{"compound": "Ni8AuAgSn2", "space_group": "P3m1", "method": "MACE-MPA-0 (machine-learned potential)", "elastic constant C11 [GPa]": 229.4, "elastic constant C12 [GPa]": 126.6, "elastic constant C13 [GPa]": 108.2, "elastic constant C33 [GPa]": 195.4, "elastic constant C44 [GPa]": 17.03}
{"compound": "Al4P2AsSb", "space_group": "P3m1", "method": "r2SCAN", "lattice constant a [Å]": 4.016, "lattice constant c [Å]": 13.26, "density [g/cm³]": 3.285, "mean distance to the nearest neighbour [Å]": 2.430}